| Crystal | Space group | Functional | Bulk modulus K [GPa] |
|---|---|---|---|
| Al₃GaIn₂P₆ | P31m, No. 157 | SevenNet-l3i5 (machine-learned potential) | 69 |
| KAu2 | Imma | HSE | 40 |
| AsRbZn | P6₃/mmc, No. 194 | vdW-DF-cx | 30 |
| MnNi₁₀Pd | C2/m, No. 12 | MACE-MPA-0 (machine-learned potential) | 196 |
| AgCl₂Li | I4̄2d, No. 122 | GGA-PBEsol | 29 |
| TiMo6 | R-3m | PET-OMat-S (machine-learned potential) | 230 |
| Ba4Pt | P2/m | PET-OMat-S (machine-learned potential) | 10 |
| K6B2As3P | P1 | MACE-MPA-0 (machine-learned potential) | 19 |